Calculated properties

GaN(0001), with OH on three in four of the top Ga atoms and H2O on the rest, etch step *Ga + *OH + HF(g) + NH3(g) → *Ga-F + H2O(g) + NH3(g) (HF turning OH into H2O, with NH3 as the proton's relay), 1.05 nm² cell by RPBE//r2SCAN+rVV10 (remark: not checked against measurements; a barrierless path may exist; a higher saddle may lie on the way; the polar slab has an unscreened field; the saddle covers only a later part of the step; the saddle covers only part of the step; the saddle may be that of another motion; the surface is metastable, as it has a lower form) => barrier for the reverse step, starting from an intermediate 0.24 eV
hydroxylated α-cristobalite SiO2(101) (single silanols, 4.9 OH/nm²), reaction O-H* + Ti(NEtMe)4 → O-Ti(NEtMe)3* + HNEtMe (first ligand exchange), simulation box cross-sectional area: 1.63 nm2 by HSE06-D3(BJ)//r2SCAN+rVV10 with a ωB97M-V cluster correction (remark: r2SCAN+rVV10 missed its lab check on barriers; a higher saddle may lie on the way; the saddle covers only a later part of the step; the saddle covers only part of the step) => activation barrier for the reverse reaction, starting from the adsorbed products 0.61 eV